First-principles data

When a substitutional C impurity at the P site in chalcopyrite GaAs₀.₅P₀.₅ in I-42d, tetragonal is calculated with r2SCAN with HSE06 band edges, the (0/−) defect level above the top of the valence band is 0.04 eV and the (0/−) defect level below the bottom of the conduction band is 2.02 eV.
We ran r2SCAN with HSE06 band edges on a substitutional F impurity at the O site in Sr₂GaTaO₆ (strontium gallium tantalate) in I4/m, tetragonal (site 8h at 0.22 0.28 0) (remark: further charges may be stable) and found that its zero-phonon line (ZPL) for hole capture at q = 0 is 4.66 eV, its reorganisation energy λ for hole capture by a centre of charge 0 is 1.10 eV, its average phonon energy ⟨ħω⟩ for hole trapping at a defect of charge 0 is 80 meV, its lower bound to the Huang-Rhys S factor for hole capture at a centre in charge state 0 is 13.7, its classical hole capture barrier from the configuration coordinate diagram (initial charge 0) is 2.88 eV and its emission maximum assuming radiative hole capture by a center of charge 0 is 3.56 eV.
We ran r2SCAN+rVV10 with HSE06 band edges on F on S's site in 2H-MoS2 in P63/mmc and found that its (+/0) defect level above the top of the valence band is 0.73 eV, its (+/0) defect level below the bottom of the conduction band is 0.74 eV, its (0/−) defect level above the top of the valence band is 1.36 eV and its (0/−) defect level below the bottom of the conduction band is 0.11 eV.
When vacancy-mediated Ta diffusion on the Hf sublattice in polar orthorhombic hafnium oxide (-3 charge state) is calculated with RPA+ on HSE06's orbitals (remark: this method missed its lab check), the activation energy for migration along [0 0 1] is 2.91 eV.